r²SCAN with a full core hole gives an O atom (neighbours Ga at 1.96 Å (which has 5 O), Zn at 2.00 Å (4 O), In at 2.03 Å (5 O)) in a-InGaZnO4 at a low density of 5.24 g/cm³ (defect-free, quenched sample 2, 1 eV broadening, energy scale calibrated to ZnO's measured peak) (remark: not checked against measurements; a learned potential made the glass) an O K-edge XANES peak height (absolute cross section, peak 1 of 3) of 0.69 Mb, a σ_peak (O K-edge, 2nd of 3 peaks) of 0.77 Mb and an O K-edge absorption cross section at the 3rd of 3 peaks of 0.84 Mb.
r²SCAN with a full core hole predicts that an O atom (neighbours Ga at 1.80 Å (which has 4 O), In at 2.14 Å (6 O), In at 2.22 Å (6 O)) in indium gallium oxide (amorphous, 1 In per 1 Ga) (defect-free, quenched sample 4, 1 eV broadening, energy scale calibrated to ZnO's measured peak) (remark: not checked against measurements; a learned potential made the glass) has an O K-edge XANES peak height (absolute cross section, peak 1 of 4) of 1.05 Mb, a σ_peak (O K-edge, 2nd of 4 peaks) of 0.80 Mb, an O K-edge absorption cross section at the 3rd of 4 peaks of 0.68 Mb and an O K-edge XAS intensity at the top of peak 4 of 4 (as a cross section) of 0.44 Mb.
LAK with a full core hole on r²SCAN geometries predicts that an O atom (neighbours Ga at 1.84 Å (which has 4 O), Ga at 1.86 Å (4 O), In at 2.16 Å (6 O)) in a-In–Ga–Zn–O with cation ratio In:Ga:Zn = 1:3:2 (defect-free, quenched sample 4, 1 eV broadening, energy scale calibrated to ZnO's measured peak) (remark: not checked against measurements; a learned potential made the glass) has an O K-edge XANES peak height (absolute cross section, peak 1 of 4) of 1.06 Mb, a σ_peak (O K-edge, 2nd of 4 peaks) of 1.05 Mb, an O K-edge absorption cross section at the 3rd of 4 peaks of 0.55 Mb and an O K-edge XAS intensity at the top of peak 4 of 4 (as a cross section) of 0.44 Mb.
r²SCAN with a full core hole gives an O atom (neighbours In at 2.15 Å (which has 6 O), In at 2.17 Å (5 O), In at 2.26 Å (6 O), In at 2.42 Å (6 O)) in amorphous In-Ga-Zn oxide (In:Ga:Zn = 10:1:1) (defect-free, quenched sample 3, 1 eV broadening, energy scale calibrated to ZnO's measured peak) (remark: not checked against measurements; a learned potential made the glass) an O K-edge XANES peak height (absolute cross section, peak 1 of 4) of 0.95 Mb, a σ_peak (O K-edge, 2nd of 4 peaks) of 0.90 Mb, an O K-edge absorption cross section at the 3rd of 4 peaks of 0.48 Mb and an O K-edge XAS intensity at the top of peak 4 of 4 (as a cross section) of 0.26 Mb.
LAK with a full core hole on r²SCAN geometries predicts that the mean spectrum of 32 random O atoms in indium zinc oxide (amorphous, 1 In per 1 Zn) (defect-free, 1 eV broadening, energy scale calibrated to ZnO's measured peak) (remark: not checked against measurements; a learned potential made the glass) has an O K-edge XANES peak height (absolute cross section, peak 1 of 2) of 0.87 Mb and a σ_peak (O K-edge, 2nd of 2 peaks) of 0.74 Mb.
r²SCAN with half a core hole gives an O atom (of a hydroxyl; neighbours In at 2.18 Å (which has 6 O), In at 2.18 Å (5 O), In at 2.57 Å (6 O); H at 0.970 Å; 0.97 Å from the defect) at interstitial H (charge +1; as a hydroxyl; nearest metals In at 2.6 Å, In at 2.6 Å, In at 2.8 Å, In at 2.8 Å and In at 3.5 Å) in amorphous In2O3 (1 eV broadening, energy scale calibrated to ZnO's measured peak) (remark: not checked against measurements; a learned potential made the glass) an O K-edge XANES peak height (absolute cross section, peak 1 of 2) of 1.50 Mb and a σ_peak (O K-edge, 2nd of 2 peaks) of 0.90 Mb.
LAK with a full core hole on r²SCAN geometries gives an O atom (neighbours Ga at 1.86 Å (which has 4 O), Ga at 1.88 Å (4 O), Ga at 1.94 Å (6 O)) in Ga2O3 (amorphous) (defect-free, quenched sample 2, 1 eV broadening, energy scale calibrated to ZnO's measured peak) (remark: not checked against measurements; a learned potential made the glass) an O K-edge XANES peak height (absolute cross section, peak 1 of 4) of 1.19 Mb, a σ_peak (O K-edge, 2nd of 4 peaks) of 1.03 Mb, an O K-edge absorption cross section at the 3rd of 4 peaks of 0.35 Mb and an O K-edge XAS intensity at the top of peak 4 of 4 (as a cross section) of 0.36 Mb.
LAK with a full core hole on r²SCAN geometries gives an O atom (neighbours Ga at 1.79 Å (which has 4 O), Zn at 1.89 Å (4 O), Zn at 1.97 Å (5 O)) in a-In–Ga–Zn–O with cation ratio In:Ga:Zn = 1:3:6 (defect-free, quenched sample 2, 1 eV broadening, energy scale calibrated to ZnO's measured peak) (remark: not checked against measurements; a learned potential made the glass) an O K-edge peak absorption cross section (single peak) of 1.24 Mb.
LAK with a full core hole on r²SCAN geometries gives an O atom (neighbours Ga at 1.80 Å (which has 4 O), Zn at 1.91 Å (4 O), Zn at 1.95 Å (4 O)) in a-In–Ga–Zn–O with cation ratio In:Ga:Zn = 1:1:2 (defect-free, quenched sample 2, 1 eV broadening, energy scale calibrated to ZnO's measured peak) (remark: not checked against measurements; a learned potential made the glass) an O K-edge peak absorption cross section (single peak) of 0.92 Mb.